Computed values

Crystal & System & Functional & Remark & net growth per cycle (GPC) of W at 200 °C [atoms/nm²] & net growth per cycle (GPC) of W at 300 °C [atoms/nm²] \\
\hline
thermal ALD of tungsten films on W(110) from W(CO)$_6$, with O$_2$ as the second reactant & doses: 10 Pa for 2 s then 100 Pa for 10 s, with 5 s purges & a mean-field microkinetic model on rev-vdW-DF2 (worse than guessing on published processes) & this model missed its lab check; the growth of metal is probably false, as such processes give oxides; the model has no sink for the precursor's carbon, so any that stays limits growth; saturation is unsure, as dense layers rebuild the surface; self-limited growth, with solid W17O47 favoured & 1.8 & 2.3 \\